Calculations on the (100) surface of W2GeSi3 (P21/m) (9.1 Å film) with r2SCAN yield a vacuum work function of 4.54 eV.

With LDA, we obtain for a Br dopant on a S site (Br(S)) in a sheet of YSI (1 of 12 replaced) (remark: doubtful) a vacuum work function of 4.20 eV.

Calculations on TiPtAu(110) (P4/nmm) (d_slab = 9.5 Å) with HSE06 yield a vacuum work function of 4.79 eV.

With HSE06, we obtain for UWC2(100) (Pnma) (d_slab = 11.2 Å) a vacuum work function of 3.87 eV.

With PBEsol, we obtain for a (110)-oriented slab of MgNbCo2 (ca. 9 Å thick, outermost cobalt exchanged for iridium) a vacuum work function of 4.26 eV.

With r2SCAN, we obtain for a (010)-oriented slab of Mg3In2Ga (approximately 14 Å in thickness, {110}-oriented with respect to the parent tetragonal axes) a vacuum work function of 3.86 eV.

Calculations on YNiSiN(100) (P4/nmm) (d_slab = 3.6 Å) with r2SCAN yield a vacuum work function of 3.52 eV.

Calculations on cobalt monoxide(10-10) (P63mc) (d_slab = 14.9 Å) with PBEsol (remark: not the ground state; doubtful) yield a vacuum work function of 5.61 eV. Measurements on CoO (Fm-3m) find a work function of 4.6 eV (photoemission spectroscopy).

Calculations on a (010)-oriented slab of Mg2NiGa3 (film thickness ~8 Å, plane indexed on the ordered lattice) with PBEsol yield a vacuum work function of 3.94 eV.

With r2SCAN, we obtain for the (10-10) surface of BaPt3 (R-3m) (7.9 Å film) a vacuum work function of 3.88 eV.

With r2SCAN+SOC, we obtain for Y2ScTe2(100) (P4/mbm) (d_slab = 12.0 Å) a vacuum work function of 3.48 eV.

Calculations on the (10-10) surface of CaPd2Sn (P63/mmc) (3.9 Å film) with HSE12 (remark: doubtful) yield a vacuum work function of 3.46 eV.

Calculations on AuCuIn(110) (I4mm) (d_slab = 9.6 Å) with SCAN (remark: doubtful) yield a vacuum work function of 4.62 eV.

Calculations on a nanosheet of Pt3TaTeSe7 (Pm) (2 monolayers) with r2SCAN+D3(BJ) (remark: doubtful) yield a vacuum work function of 4.76 eV.

With PBEsol, we obtain for pentacopper silicide(10-10) (P-62m) (d_slab = 11.4 Å) a vacuum work function of 4.63 eV.

With r2SCAN+rVV10, we obtain for the (001) surface of Co4AgSe8 (F-43m) (14.9 Å film) a vacuum work function of 5.50 eV.